Hf<sub>2</sub>MnIr (P4/mmm) by HSE06 => computed bandgap 0.00 eV
L10 CoNi(110) surface, 3.4 Å thick film by PBEsol+DMFT => computed bandgap 0.00 eV
TaCo3 (I4/mmm), (100) surface, 7.2 Å film by HSE06 => computed bandgap 0.00 eV
CuPS (Pnma), (010) surface, 7.1 Å film by r2SCAN+rVV10 (remark: doubtful: the gap is so narrow that the bands may be crossed or inverted) => computed bandgap 0.05 eV
MoSi<sub>2</sub>, slab cut parallel to the (101) plane, approximately 12 Å thick by PBEsol => computed bandgap 0.00 eV
Sr4Ti2MoRuO12 (I4/mmm) by HSE06 => computed bandgap 1.29 eV
Ti2Nb2Mo2CoCu (P-4m2) by HSE06 => computed bandgap 0.00 eV
Ba<sub>4</sub>Zn<sub>4</sub>P<sub>2</sub>BiSbO<sub>2</sub> (P1) by B3LYP => computed bandgap 1.38 eV
Ti<sub>2</sub>WAl(110) surface (P4/mmm), 4.6 Å thick film by r2SCAN => computed bandgap 0.00 eV
Mg<sub>3</sub>La<sub>3</sub>PdAu<sub>2</sub> (P-62m) by mTASK => computed bandgap 0.00 eV
GaBiO<sub>4</sub>(010) surface (Cmmm), 10.1 Å thick film by PBEsol+D3 (remark: doubtful: the gap is so narrow that the bands may be crossed or inverted) => computed bandgap 0.03 eV
CoNi<sub>2</sub>Al<sub>2</sub>(0001) surface (R-3m), 9.7 Å thick film by r2SCAN+rVV10 => computed bandgap 0.00 eV
CaV3O8 (C2/m), (110) surface, 14.0 Å film by HSE06 => computed bandgap 2.50 eV
Pt3TeSe5 (R3) by HSE06+D3(BJ) => computed bandgap 0.00 eV
Mn<sub>3</sub>N<sub>2</sub>, slab cut parallel to the (101) plane, about 11 Å thick, with cadmium in place of the outermost manganese by HSE06 => computed bandgap 0.00 eV
Cu4In3Sn3Bi2 (Cm) by HSE06 => computed bandgap 0.00 eV
TiMnPd<sub>6</sub>Zn<sub>8</sub> (I4/mmm) by PBEsol (remark: doubtful) => computed bandgap 0.00 eV
LaNiAs2 (P4/nmm) by HSE06 => computed bandgap 0.00 eV
Sr<sub>2</sub>OTe(110) surface (Cmcm), 4.1 Å thick film by HSE06 => computed bandgap 2.58 eV
Sc<sub>2</sub>Hf<sub>2</sub>N<sub>3</sub>(110) surface (C2/m), 9.1 Å thick film by r2SCAN => computed bandgap 0.00 eV
CuNiAl<sub>12</sub> (R-3) by PBEsol => computed bandgap 0.00 eV
KSr<sub>2</sub>RuO<sub>5</sub>(010) surface (Immm), 9.1 Å thick film by r2SCAN (remark: not the ground state) => computed bandgap 0.00 eV
WVO<sub>4</sub>(001) surface (P-42<sub>1</sub>m), 11.1 Å thick film by r2SCAN => computed bandgap 0.00 eV
Mn<sub>3</sub>Cu<sub>4</sub>Ge<sub>2</sub>(10-10) surface (P-62m), 12.0 Å thick film by HISS => computed bandgap 0.00 eV